Calculated properties

We ran DFT-HSE06 on an O monovacancy in rutile titanium(IV) oxide (charge 0, spin 1, about C1 symmetry, nucleus: Ti with 6 O at 1.98 to 2.05 Å, 7.52 Å from the atom with the most spin) (remark: hardly checked against measurements for such a metal; the orbital term is left out, and may be large) and found that its ⁴⁷Ti anisotropic hyperfine coupling b (A∥ = a + 2b) is 6.41 MHz.

We ran r2SCAN on HSE06 geometries on a defect pair of interstitial F and Ti at the Zr position in monoclinic zirconium(IV) oxide (charge -2, spin 1/2, about C1 symmetry, nucleus: Ti with 7 O at 1.97 to 2.44 Å, part of the defect and with the most spin) (remark: transition-metal guests' couplings missed their lab check; the orbital term is left out, and may be large; in a test radical the isotropic part was over 25% off the all-electron value) and found that its ⁴⁷Ti anisotropic hyperfine coupling b (A∥ = a + 2b) is 14.3 MHz.

We ran r2SCAN on HSE06 geometries on a defect pair of Ti at the Hf position and F at the O position in hafnium(IV) oxide [No. 29] (charge +2, spin 1/2, on the O site with 3 Hf at a mean 2.10 Å, about C1 symmetry, nucleus: Ti with 6 O at 1.88 to 2.10 Å and 1 F at 2.47 Å, part of the defect, 2.1 Å from the atom with the most spin) (remark: transition-metal guests' couplings missed their lab check; the electron may be partly the host's own; the orbital term is left out, and may be large; in a test radical the isotropic part was over 25% off the all-electron value) and found that its ⁴⁷Ti anisotropic hyperfine coupling b (A∥ = a + 2b) is 0.18 MHz.